DFT results

Crystal & Case & Theory & Remark & Result \\
\hline
Hf₀.₅Zr₀.₅O₂:Sc (Pca2₁, 6.25% cation-site substitution, 1.56% of O sites vacant for charge balance) & stress-free, one quasi-random Hf15Zr15Sc2O63 cell, single domain, axis 1 the long one and 3 along the polarization as counted from fluorite & LDA & not checked against measurements & piezoelectric constant e33 -1.43 C/m²; piezoelectric constant e31 -0.95 C/m²; piezoelectric constant e32 -1.40 C/m²; piezoelectric constant e15 -0.12 C/m²; piezoelectric constant e24 0.74 C/m² \\
wurtzite Al0.75Sc0.25N with La on 16.7% of the cation sites & (0001) film at -2% biaxial strain, one quasi-random Al28Sc12La8N48 cell, single domain & r2SCAN+rVV10 & not checked against measurements & piezoelectric constant e33 1.44 C/m²; piezoelectric constant e31 -0.81 C/m²; piezoelectric constant e15 -0.75 C/m²; piezoelectric constant e31,f of a clamped film -1.48 C/m² \\
polar orthorhombic (Pca21) HfO₂ with Ti on 6.25% of the cation sites & (111) film at -2% biaxial strain, one quasi-random Hf30Ti2O64 cell, single domain, axis 1 the long one and 3 along the polarization as counted from fluorite & PBEsol & not checked against measurements & piezoelectric constant e33 -1.66 C/m²; piezoelectric constant e31 -1.36 C/m²; piezoelectric constant e32 -1.59 C/m²; piezoelectric constant e15 -0.20 C/m²; piezoelectric constant e24 0.79 C/m² \\
HfO₂:La (Pca2₁, 6.25% cation-site substitution, 1.56% of O sites vacant for charge balance) & (001) film at +2% biaxial strain, one quasi-random Hf30La2O63 cell, single domain, axis 1 the long one and 3 along the polarization as counted from fluorite & LDA & not checked against measurements & piezoelectric constant e33 -2.05 C/m²; piezoelectric constant e31 -2.32 C/m²; piezoelectric constant e32 -1.69 C/m²; piezoelectric constant e15 -0.51 C/m²; piezoelectric constant e24 0.47 C/m² \\
wurtzite-type Ga₀.₇₅Sc₀.₂₅N with lanthanum substituted on 2.08% of the cation sites & stress-free, one quasi-random Ga35Sc12LaN48 cell, single domain & r2SCAN & not checked against measurements & piezoelectric constant e33 1.49 C/m²; piezoelectric constant e31 -0.49 C/m²; piezoelectric constant e15 -0.29 C/m²; piezoelectric constant e31,f of a clamped film -1.14 C/m² \\
wurtzite AlN alloyed with Mg and Ta at 25% and 12.5% of the cation sites, respectively & (0001) film at +2% biaxial strain, one quasi-random Al30Mg12Ta6N48 cell, single domain & LDA & not checked against measurements & piezoelectric constant e33 3.22 C/m²; piezoelectric constant e31 -0.57 C/m²; piezoelectric constant e15 -0.17 C/m²; piezoelectric constant e31,f of a clamped film -3.23 C/m² \\
ZrO₂:Tm (Pca2₁, 18.8% cation-site substitution, 4.69% of O sites vacant for charge balance) & stress-free, one quasi-random Zr26Tm6O61 cell, single domain, axis 1 the long one and 3 along the polarization as counted from fluorite & r2SCAN+rVV10 & not checked against measurements; the polar phase is strongly distorted; functionals disagree widely & piezoelectric constant e33 -0.08 C/m² \\
wurtzite AlN with Sr on 8.33% of the cation sites and Sn on 8.33% of the cation sites & stress-free, one quasi-random Al40Sr4Sn4N48 cell, single domain & HSE06 & not checked against measurements & piezoelectric constant e33 1.31 C/m²; piezoelectric constant e31 -0.54 C/m²; piezoelectric constant e15 -0.40 C/m²; piezoelectric constant e31,f of a clamped film -0.99 C/m² \\
wurtzite-type Al₀.₇₅Sc₀.₂₅N with yttrium substituted on 4.17% of the cation sites & stress-free, one quasi-random Al34Sc12Y2N48 cell, single domain & HSE06 & not checked against measurements & piezoelectric constant e33 2.27 C/m²; piezoelectric constant e31 -0.72 C/m²; piezoelectric constant e15 -0.29 C/m²; piezoelectric constant e31,f of a clamped film -1.95 C/m² \\
wurtzite Al0.75Sc0.25N with Be on 12.5% of the cation sites and compensating vacancies on 4.17% of the N sites & stress-free, one quasi-random Al30Sc12Be6N46 cell, single domain & r2SCAN+rVV10 & not checked against measurements; functionals disagree widely & piezoelectric constant e33 1.83 C/m² \\
charge-compensated La/Gd co-doped polar orthorhombic HfO₂ (Pca2_1) with La on 3.12% and Gd on 3.12% of cation sites and vacancies on 1.56% of O sites & stress-free, one quasi-random Hf30LaGdO63 cell, single domain, axis 1 the long one and 3 along the polarization as counted from fluorite & r2SCAN & not checked against measurements & piezoelectric constant e33 -1.38 C/m²; piezoelectric constant e31 -1.71 C/m²; piezoelectric constant e32 -1.59 C/m²; piezoelectric constant e15 -0.28 C/m²; piezoelectric constant e24 0.57 C/m² \\
charge-compensated wurtzite GaN with 4.17% of the cation sites and 4.17% of the N sites vacant & stress-free, Ga46N46 cell, single domain & LDA & not checked against measurements & piezoelectric constant e33 0.56 C/m²; piezoelectric constant e31 -0.76 C/m²; piezoelectric constant e15 -0.31 C/m²; piezoelectric constant e31,f of a clamped film -0.91 C/m² \\
substoichiometric polar Pca2_1 ZrO₂ with uncompensated oxygen vacancies occupying 3.12% of the O sublattice & (001) film at -2% biaxial strain, Zr32O62 cell, single domain, axis 1 the long one and 3 along the polarization as counted from fluorite & r2SCAN & not checked against measurements & piezoelectric constant e33 -1.18 C/m²; piezoelectric constant e31 -0.95 C/m²; piezoelectric constant e32 -1.87 C/m²; piezoelectric constant e15 -0.08 C/m²; piezoelectric constant e24 0.85 C/m² \\
wurtzite AlN alloyed with Ca and Hf at 16.7% and 16.7% of the cation sites, respectively & stress-free, one quasi-random Al32Ca8Hf8N48 cell, single domain & PBEsol & not checked against measurements & piezoelectric constant e33 1.85 C/m²; piezoelectric constant e31 -0.73 C/m²; piezoelectric constant e15 -0.33 C/m²; piezoelectric constant e31,f of a clamped film -1.76 C/m² \\
Hf₀.₂₅Zr₀.₇₅O₂:Sr (Pca2₁, 3.12% cation-site substitution, 1.56% of O sites vacant for charge balance) & stress-free, one quasi-random Zr24Hf7SrO63 cell, single domain, axis 1 the long one and 3 along the polarization as counted from fluorite & r2SCAN & not checked against measurements & piezoelectric constant e33 -1.37 C/m²; piezoelectric constant e31 -1.75 C/m²; piezoelectric constant e32 -1.84 C/m²; piezoelectric constant e15 -0.30 C/m²; piezoelectric constant e24 0.62 C/m² \\
polar orthorhombic (Pca21) ZrO₂ with Ba on 3.12% of the cation sites and Nb on 6.25% of the cation sites & stress-free, one quasi-random Zr29Nb2BaO64 cell, single domain, axis 1 the long one and 3 along the polarization as counted from fluorite & r2SCAN & not checked against measurements & piezoelectric constant e33 -1.73 C/m²; piezoelectric constant e31 -2.64 C/m²; piezoelectric constant e32 -2.10 C/m²; piezoelectric constant e15 -0.30 C/m²; piezoelectric constant e24 0.88 C/m² \\